Computed values

With HSE06, we obtain for the F–N complex (FO–NO) in cubic indium(III) oxide (charge +1, spin 1/2, about C1 symmetry, nucleus: In with 5 O at 2.17 to 2.21 Å and 1 N at 2.21 Å, 2.21 Å from the atom with the most spin) (remark: the isotropic part lacks core polarization) a smallest-magnitude principal value of the ¹¹⁵In hyperfine tensor of -150 MHz, a ¹¹⁵In A-tensor principal component (middle in magnitude) of -155 MHz and a largest-magnitude principal value of the ¹¹⁵In hyperfine tensor of -159 MHz.